r²SCAN run on antipolar o-ZrO2 (Pbca) with 6.25% Gd cation substitution compensated by 1.56% vacancies on the O sublattice, lattice-matched to the polar phase's (111) plane under +1% biaxial strain, own minimum-energy orientation, cation disorder from a single Zr30Gd2O63 SQS (remark: not checked against measurements) finished: energy referenced to the polar Pca21 film = -3.0 meV per formula unit
LDA run on antipolar o-HfO2 (Pbca) with 6.25% Al cation substitution compensated by 1.56% vacancies on the O sublattice, lattice-matched to the polar phase's (111) plane under -2% biaxial strain, own minimum-energy orientation, cation disorder from a single Hf30Al2O63 SQS (remark: not checked against measurements; the polar phase is strongly distorted) finished: energy referenced to the polar Pca21 film = -1.9 meV per formula unit
PBEsol run on polar orthorhombic (Pca21) HfO2, clamped to the polar phase's (011) plane at -3% biaxial strain, in its own lowest orientation (remark: not checked against measurements) finished: energy referenced to the polar Pca21 film = 0.0 meV per formula unit
HSE06 on r2SCAN+rVV10 geometries run on antipolar orthorhombic Pbca Hf0.5Zr0.5O2 with a silicon cation fraction of 6.25%, lattice-matched to the polar phase's (001) plane under -2% biaxial strain, own minimum-energy orientation, cation disorder from a single Hf15Zr15Si2O64 SQS (remark: not checked against measurements) finished: energy referenced to the polar Pca21 film = -0.3 meV per formula unit
r2SCAN+rVV10 run on Sc-doped tetragonal (P42/nmc) Hf0.5Zr0.5O2 with Sc on 6.25% of cation sites and compensating vacancies on 1.56% of O sites, lattice-matched to the polar phase's (111) plane under 0% biaxial strain, own minimum-energy orientation, cation disorder from a single Hf15Zr15Sc2O63 SQS (remark: this method missed its lab check) finished: energy referenced to the polar Pca21 film = 34.4 meV per formula unit
LDA run on tetragonal (P42/nmc) Hf0.5Zr0.5O2 with Y on 6.25% of the cation sites and compensating vacancies on 1.56% of the O sites, clamped to the polar phase's (111) plane at 0% biaxial strain, in its own lowest orientation, one quasi-random Hf15Zr15Y2O63 cell (remark: the same calculation in r2SCAN+rVV10 missed its lab check) finished: energy referenced to the polar Pca21 film = 5.2 meV per formula unit
LDA run on monoclinic (P21/c) HfO2 with uncompensated vacancies on 3.12% of the O sites, clamped to the polar phase's (111) plane at -2% biaxial strain, in its own lowest orientation, Hf32O62 cell (remark: not checked against measurements; the monoclinic phase is strongly distorted) finished: energy referenced to the polar Pca21 film = 20.1 meV per formula unit
r²SCAN run on P21/c Hf0.5Zr0.5O2, lattice-matched to the polar phase's (001) plane under -2% biaxial strain, own minimum-energy orientation, cation disorder from a single Hf16Zr16O64 SQS (remark: not checked against measurements) finished: energy referenced to the polar Pca21 film = -46.6 meV per formula unit